| compound | space group | case | functional | association energy for Ca_Hf^2- + Sn_Hf^0 -> (Ca_Hf-Sn_Hf)^2- (> 0 is attractive) [eV] |
|---|---|---|---|---|
| monoclinic HfO2 | P21/c | Sn replacing Hf paired with Ca replacing Hf | DFT-HSE06 | 0.11 |